Ni₅Al₃ in Cmmm, no. 65, Nᵢ center, with lattice parameters ordered a < b by RPBE (remark: not checked against measurements) → formation energy relative to that of N's most stable site (extreme Ni-rich limit, where a native defect costs no energy) 0.00 eV, formation energy relative to that of N's most stable site (extreme Al-rich limit, where a native defect costs no energy) 0.00 eV, formation energy relative to that of N's most stable site (chemical potentials midway between their two extremes) 0.00 eV
amorphous InGaZnO₄ (a-InGaZnO₄), Ga atom (bonded to 4 O; 3.29 Å from the defect) at interstitial H (charge -1; as H on metal; nearest metals Zn at 1.6 Å, In at 2.1 Å, Zn at 2.8 Å, In at 3.0 Å and Ga at 3.3 Å) by r2SCAN (remark: such values missed their lab check; a learned potential made the glass; usually not the lowest form at this charge) → quadrupole coupling C_Q of ⁷¹Ga -18.9 MHz, field-gradient asymmetry η 0.73
PCl₃ on the hydroxylated (0001) face of alpha-phase Al₂O₃ bearing 15.3 bridging OH nm⁻², undissociated, 0.73 molecules/nm² by r2SCAN+rVV10 (remark: at best metastable, as a reacted form is lower in r2SCAN+rVV10) → deformation energy of the surface 0.04 eV, deformation energy of the adsorbate 0.03 eV, interaction energy of the deformed adsorbate and surface -0.64 eV, nonlocal dispersion term of the adsorption energy -0.30 eV, zero-point energy change on adsorption 0.01 eV, highest harmonic wavenumber of the adsorbate 488 cm-1
decomposition of surface-bound SiF₂ to surface-bound SiF and F on Mo(110) with 14.3 coadsorbed Si atoms per nm², 1.12 nm² of surface per periodic cell by RPBE//rev-vdW-DF2 (remark: the saddle has no imaginary mode on a rigid slab) → activation barrier from the adsorbed reactant 0.87 eV, reverse activation barrier from the separately adsorbed products 0.76 eV, energy of the transition state relative to the gas-phase reactant -0.34 eV, energy of the transition state less that on the clean surface, both relative to the gas 1.28 eV
*CCO → *C2 + *O over Cu(111) by rev-vdW-DF2 (remark: not checked against measurements) → reaction energy (each species adsorbed separately) 1.55 eV
a-Ta₂O₅ with a surface OH coverage of 4.7 per nm², tricarbonyl(trimethylenemethane)ruthenium adsorbed on a full inhibitor layer of ethanol (bound by EtOH + OH* → C2H5O* + H2O; 4.7 per nm²), less one molecule per cell,, in-plane cell area 1.27 nm², pressure of the gas 10 Pa by transition-state theory on r2SCAN+rVV10 (remark: not checked against measurements; one patch of a glass that a learned potential made; the slab has a lower form; with estimated vibrations) → log10 of the equilibrium fractional coverage by the intact molecule, ignoring reactions (250 °C) -8.2
loss of one H atom from adsorbed CH₂CNH to the surface, forming CH₂CN* and H*, on Si-terminated CoSi₂(111) by rev-vdW-DF2 (remark: this method missed its lab check) → activation barrier from the adsorbed reactant 1.43 eV, energy of the transition state relative to the gas-phase reactant -0.79 eV
α-quartz SiO2 in P3221, interstitial Au, net spin 0 μB at charge +1 and 1 μB at charge 0 by DD-r2SCAN (remark: one charge is never the lowest (negative U); such barriers missed their lab check, and real ones can be far lower) → Marcus capture barrier (electron capture at charge +1) 0.36 eV
CF₃(ads) on surface-fluorinated monoclinic-phase HfO₂(1̄11) with 18.3 F per 100 Å², undissociated, 0.76 molecules/nm² by HSE06-D3//r2SCAN+rVV10 (remark: not checked against measurements; the surface is metastable, as it has a lower form) → adsorption energy (negative if bound) -0.21 eV
HNEt2 adsorbed on hydroxylated monoclinic ZrO2(-111), with 4.5 bridging OH per nm², undissociated, 0.75 molecules/nm² by rev-vdW-DF2//r2SCAN+rVV10 (remark: not checked against measurements) → adsorption energy (negative if bound) -1.17 eV
Al2O3/SiO2 on Si(001), Si atom (bonded to 1 O at 1.66 Å and 3 Si at 2.33 to 2.45 Å; 0.6 Å into the Si from the Si/SiO2 interface at the channel's upper face) in a stack by HSE06 (remark: one small model of the interface) → intrinsic-atomic-orbital (IAO) charge of Si (ground state) 0.58 e
bare Ge(100), with buckled dimers (p(2×2)), Cl atom (in Cl3Hf; bonded to Hf; Cl-Hf 2.30 Å) of the adsorbed product of the step HfCl4 → HfCl3* + Cl*, coverage 0.78 per nm² by r2SCAN ΔSCF on r2SCAN+rVV10 geometries (remark: its lab check passed, but had no case like this; the product may have lower forms; less sure, as electrons probably drifted into a level that the hole pulls down) → core-level Cl 2p3/2 binding energy (from the vacuum level of the adsorbate-free surface, calibrated to one measured line) 204.32 eV